orthorhombic InS (Pnnm, No. 58) / r²SCAN with independent particles and HSE06's gap, where absorption reaches 1 per μm (remark: by direct transitions alone, 0.64 eV above the indirect gap) / E(α = 1 μm⁻¹): 2.40 eV
Li6Zn2In4Ga8Se12S5 (P-3m1, No. 164) / r²SCAN with independent particles and HSE06's gap, where absorption reaches 1 per μm (remark: 0.54 eV above the gap) / E(α = 1 μm⁻¹): 1.86 eV
Al2Te3 (Cmc2_1, No. 36), gap: HSE06, wavelength: 589, thickness: 500 / r²SCAN with independent particles and HSE06's gap, where absorption reaches 1 per μm (remark: 1.42 eV above the gap) / E(α = 1 μm⁻¹): 2.13 eV
Pb3ZnO4 (P2_13, No. 198) / r²SCAN with independent particles and HSE06's gap, where absorption reaches 1 per μm / E(α = 1 μm⁻¹): 3.05 eV